DFT results

Crystal, Space group, Case, Functional, Remark, Result
Ti2WNi, P4/mmm, "(110) surface, 4.4 Å film", DFT (LDA), doubtful, "near-Fermi-level density of states (DOS, window half-width ≈ 0.2 eV) 1.206 states/eV per atom"
Ag2BaSb2(110) slab, P4/nmm, 7.2 Å film, optB88-vdW, -, "near-Fermi-level density of states (DOS, window half-width ≈ 0.2 eV) 0.565 states/eV per atom"
AsTi2, -, "film, in (001) orientation,, about 14 Å thick, with Zr for the outermost Ti", DFT-PBEsol, -, "near-Fermi-level density of states (DOS, window half-width ≈ 0.2 eV) 0.987 states/eV per atom"
Cu8Fe(110) slab, I4/mmm, 10.7 Å film, DFT-HSE06, not the ground state, "near-Fermi-level density of states (DOS, window half-width ≈ 0.2 eV) 0.241 states/eV per atom; spin polarisation of the electronic states near the Fermi level -12.28 %; largest on-site spin moment 3.378 μ_B"
Ge2Rh2U(100) slab, P4/nmm, 6.2 Å film, DFT-PBEsol, not the ground state, "near-Fermi-level density of states (DOS, window half-width ≈ 0.2 eV) 1.787 states/eV per atom; spin polarisation of the electronic states near the Fermi level 61.62 %"
GeNbNi(100) slab, Pnma, 12.5 Å film, DFT (LDA), -, "near-Fermi-level density of states (DOS, window half-width ≈ 0.2 eV) 0.878 states/eV per atom"
C3O2Ti6(110) slab, C2/m, 4.3 Å film, DFT-HSE06, -, "near-Fermi-level density of states (DOS, window half-width ≈ 0.2 eV) 0.376 states/eV per atom"
Cu2AsSe2S, Cmc21, "(010) surface, 3.7 Å film", DFT-HSE06, doubtful, "near-Fermi-level density of states (DOS, window half-width ≈ 0.2 eV) 0.357 states/eV per atom"
AgAl5Ti4(110) slab, P4/mmm, 6.0 Å film, vdW-DF3-opt1, -, "near-Fermi-level density of states (DOS, window half-width ≈ 0.2 eV) 1.083 states/eV per atom"
Ag5Au(110) slab, P4/mmm, 6.1 Å film, DFT-HSE06, -, "near-Fermi-level density of states (DOS, window half-width ≈ 0.2 eV) 0.257 states/eV per atom"
FePt2(001) slab, I4/mmm, 22.6 Å film, DFT-PBEsol, -, "near-Fermi-level density of states (DOS, window half-width ≈ 0.2 eV) 0.809 states/eV per atom; spin polarisation of the electronic states near the Fermi level -22.52 %; largest on-site spin moment 2.980 μ_B"
Pd2Ta, Immm, -, HISS, -, "near-Fermi-level density of states (DOS, window half-width ≈ 0.2 eV) 0.459 states/eV per atom; mean magnitude of the group velocity on the Fermi surface 6.340 10⁵ m/s"
Nb5In, P4/mmm, "(110) surface, 7.2 Å film", HSEsol+SOC, -, "near-Fermi-level density of states (DOS, window half-width ≈ 0.2 eV) 1.020 states/eV per atom"
Co8FeNi3(10-10) slab, P-31m, 11.1 Å film, DFT-r2SCAN, -, "near-Fermi-level density of states (DOS, window half-width ≈ 0.2 eV) 0.803 states/eV per atom; spin polarisation of the electronic states near the Fermi level -67.57 %; largest on-site spin moment 2.891 μ_B"
F6RhSr(11-20) slab, R-3m, 10.8 Å film, DFT-PBEsol, -, "near-Fermi-level density of states (DOS, window half-width ≈ 0.2 eV) 0.879 states/eV per atom; spin polarisation of the electronic states near the Fermi level -96.81 %; largest on-site spin moment 0.638 μ_B"
BiGd(001) slab, Fm-3m, 12.6 Å film, DFT-r2SCAN, doubtful, "near-Fermi-level density of states (DOS, window half-width ≈ 0.2 eV) 0.094 states/eV per atom; spin polarisation of the electronic states near the Fermi level 61.62 %"
CCaNNi(100) slab, P4/nmm, 6.8 Å film, DFT (LDA), "doubtful: the average over energy may be far from the value at the Fermi level itself, and can even change the other way", "near-Fermi-level density of states (DOS, window half-width ≈ 0.2 eV) 0.414 states/eV per atom"
Sc3RuPt2, -, "(10-10) film, about 12 Å thick ({211} on the underlying cubic axes), with Cu for the outermost Pt", MS1, doubtful, "near-Fermi-level density of states (DOS, window half-width ≈ 0.2 eV) 0.526 states/eV per atom"
Mg5Ag4Cu, P4/mmm, -, SG4, -, "near-Fermi-level density of states (DOS, window half-width ≈ 0.2 eV) 0.272 states/eV per atom"
AuPd8Sn2(010) slab, Immm, 10.8 Å film, r2SCAN+rVV10, -, "near-Fermi-level density of states (DOS, window half-width ≈ 0.2 eV) 0.420 states/eV per atom"
CuGe2LaNi(100) slab, P4/nmm, 6.3 Å film, vdW-DF2, -, "near-Fermi-level density of states (DOS, window half-width ≈ 0.2 eV) 0.826 states/eV per atom"
Ag3Cu2, I4/mmm, -, DFT-r2SCAN, -, "near-Fermi-level density of states (DOS, window half-width ≈ 0.2 eV) 0.277 states/eV per atom"
GeNiPd5Si2(010) slab, Amm2, 16.9 Å film, r2SCAN+rVV10, -, "near-Fermi-level density of states (DOS, window half-width ≈ 0.2 eV) 0.220 states/eV per atom"
HfZr2Ga2, P4/mbm, "(101) surface, 11.5 Å film", DFT-HSE06, -, "near-Fermi-level density of states (DOS, window half-width ≈ 0.2 eV) 0.687 states/eV per atom"
B4ScV, -, "film, in (11-20) orientation,, about 8 Å thick, with Ti for the outermost Sc", DFT-HSE06, -, "near-Fermi-level density of states (DOS, window half-width ≈ 0.2 eV) 0.297 states/eV per atom"
SrCoNi2, R-3m, "(11-20) surface, 6.0 Å film", DFT (LDA), -, "near-Fermi-level density of states (DOS, window half-width ≈ 0.2 eV) 1.418 states/eV per atom; spin polarisation of the electronic states near the Fermi level -60.76 %; largest on-site spin moment 1.668 μ_B"
PPdRu, F-43m, -, DFT-r2SCAN, -, "near-Fermi-level density of states (DOS, window half-width ≈ 0.2 eV) 0.388 states/eV per atom; mean magnitude of the group velocity on the Fermi surface 7.291 10⁵ m/s"
O2Rb, -, "film, in (100) orientation,, about 10 Å thick, with K for the outermost Rb", DFT-PBEsol, -, "near-Fermi-level density of states (DOS, window half-width ≈ 0.2 eV) 1.989 states/eV per atom"
BiO4Ru(001) slab, P21/c, 3.7 Å film, DFT (LDA), doubtful, "near-Fermi-level density of states (DOS, window half-width ≈ 0.2 eV) 0.341 states/eV per atom"
La6PtZn5(100) slab, Cmmm, 7.8 Å film, vdW-DF3-opt1, -, "near-Fermi-level density of states (DOS, window half-width ≈ 0.2 eV) 0.951 states/eV per atom"
Au2SrZn2, I4/mmm, -, DFT-r2SCAN, -, "near-Fermi-level density of states (DOS, window half-width ≈ 0.2 eV) 0.397 states/eV per atom"
MoP2V(10-10) slab, P-3m1, 10.9 Å film, DFT-r2SCAN, -, "near-Fermi-level density of states (DOS, window half-width ≈ 0.2 eV) 0.633 states/eV per atom"